First-principles data

r²SCAN+D3 run on Bi2TeS2 (R3m, #160) finished: calculated difference between the minimum direct gap and the fundamental band gap of the freestanding monolayer = 0.14 eV, ionisation energy of a free-standing layer = 6.10 eV, vacuum level offset ΔE_vac between the two sides of an isolated layer = 0.88 eV, calculated E_g(monolayer) − E_g(bulk) = 0.40 eV, net magnetic moment per unit area of a freestanding monolayer = 0 μB per nm²
r²SCAN+D4 run on tetradymite-type Sb2Te2Se (R-3m) finished: calculated difference between the minimum direct gap and the fundamental band gap of the freestanding monolayer = 0.20 eV, ionisation energy of a free-standing layer = 5.07 eV, vacuum level offset ΔE_vac between the two sides of an isolated layer = 0.00 eV, calculated E_g(monolayer) − E_g(bulk) = 0.60 eV, net magnetic moment per unit area of a freestanding monolayer = 0 μB per nm²
optB86b-vdW run on HfTeSe4 (P2/m) finished: calculated difference between the minimum direct gap and the fundamental band gap of the freestanding monolayer = 0.00 eV, ionisation energy of a free-standing layer = 5.76 eV, vacuum level offset ΔE_vac between the two sides of an isolated layer = 0.00 eV, calculated E_g(monolayer) − E_g(bulk) = 0.37 eV, net magnetic moment per unit area of a freestanding monolayer = 0 μB per nm²
r²SCAN+rVV10 run on Tl2HgCl8 (C2/m, #12), orbitals: Cl Hg Tl finished: calculated difference between the minimum direct gap and the fundamental band gap of the freestanding monolayer = 0.00 eV, ionisation energy of a free-standing layer = 7.94 eV, vacuum level offset ΔE_vac between the two sides of an isolated layer = 0.00 eV, calculated E_g(monolayer) − E_g(bulk) = 0.54 eV, net magnetic moment per unit area of a freestanding monolayer = 0 μB per nm²
r²SCAN+rVV10 run on Tl2CdCl8 (C2/m), orbitals: Cd Cl Tl finished: calculated difference between the minimum direct gap and the fundamental band gap of the freestanding monolayer = 0.00 eV, ionisation energy of a free-standing layer = 8.34 eV, vacuum level offset ΔE_vac between the two sides of an isolated layer = 0.00 eV, calculated E_g(monolayer) − E_g(bulk) = 0.53 eV, net magnetic moment per unit area of a freestanding monolayer = 0 μB per nm²
vdW-DF-cx run on Sn2Sb2Te5 (P-3m1, #164) finished: calculated difference between the minimum direct gap and the fundamental band gap of the freestanding monolayer = 0.07 eV, ionisation energy of a free-standing layer = 4.816 eV, vacuum level offset ΔE_vac between the two sides of an isolated layer = 0.00 eV, calculated E_g(monolayer) − E_g(bulk) = 0.49 eV, net magnetic moment per unit area of a freestanding monolayer = 0 μB per nm²
r²SCAN+D4 run on TmBiTe3 (P2_1/m, #11) (remark: 4f levels left out) finished: calculated difference between the minimum direct gap and the fundamental band gap of the freestanding monolayer = 0.07 eV, ionisation energy of a free-standing layer = 5.81 eV, vacuum level offset ΔE_vac between the two sides of an isolated layer = 0.00 eV, calculated E_g(monolayer) − E_g(bulk) = 0.27 eV, exfoliation energy (E_exf) = 13.6 meV/Å²
optB86b-vdW run on DyBr2Cl (C2/m, #12) (remark: 4f levels left out) finished: calculated difference between the minimum direct gap and the fundamental band gap of the freestanding monolayer = 0.08 eV, ionisation energy of a free-standing layer = 7.65 eV, vacuum level offset ΔE_vac between the two sides of an isolated layer = 0.00 eV, calculated E_g(monolayer) − E_g(bulk) = 0.42 eV, exfoliation energy (E_exf) = 13.5 meV/Å²
r²SCAN+D3 run on As2Te3 (P2_1/m, #11) finished: calculated difference between the minimum direct gap and the fundamental band gap of the freestanding monolayer = 0.02 eV, ionisation energy of a free-standing layer = 5.05 eV, vacuum level offset ΔE_vac between the two sides of an isolated layer = 0.00 eV, calculated E_g(monolayer) − E_g(bulk) = 0.48 eV, net magnetic moment per unit area of a freestanding monolayer = 0 μB per nm²